Si-I, substitutional Sc (Sc_Si), overall spin moment 1 μB when the defect charge is 0, 0 μB when it is -1 | HISS (remark: such barriers missed their lab check, and real ones can be far lower) | Eb (Marcus), hole capture, q = -1: 0.05 eV
monoclinic HfO₂, C-H pair (C_O–Hᵢ), 3-coordinate O site, mean O–Hf bond length 2.08 Å, spin-only moments 0 μB (charge +1) and 1 μB (charge 0) | DD-r2SCAN (remark: it has rearranged away from the named sites; a lower electronic state was found; one charge is never the lowest (negative U); other motions may carry the capture; the carrier changes its orbital on the way; one vibration describes it poorly; the host also self-traps holes; from an extrapolated curve; such barriers missed their lab check, and real ones can be far lower) | Eb (Marcus), hole capture, q = 0: 0.01 eV